DFT results

monoclinic Pt2Co2SiTi3 [Pm] by PET-OMat-S (machine-learned potential) => lowest optical phonon at the zone centre (negative if imaginary) 51.48 cm⁻¹
boron nitride, freestanding sheet, both in-plane lattice constants changed by +1% by DFT-r2SCAN => lowest optical phonon at the zone centre (negative if imaginary) 831.2 cm⁻¹
rhombohedral LuAgNF [R3m] by PBE+D3(BJ) => lowest optical phonon at the zone centre (negative if imaginary) 71.29 cm⁻¹
tetragonal ordered Mg0.5Zn0.5O [P4/mmm], under uniaxial strain of -1% in the [100] direction by DFT (LDA) => lowest optical phonon at the zone centre (negative if imaginary) 192.0 cm⁻¹, mean electronic relative permittivity 4.133